Computed values

Ir_2 on bare Si(100)-p(2×2) featuring buckled surface dimers, no passivation, lowest-energy configuration found, surface reaction allowed by r2SCAN+rVV10 (remark: this method missed its lab check; may include a change of the surface itself; an atom lies within the surface; it reacts with the surface, and a lower structure may well be missing; the program warned about an electronic state) → energy per atom above the bulk-metal reference 0.70 eV, average binding energy per atom of the supported cluster, free-atom reference (positive = bound) 6.88 eV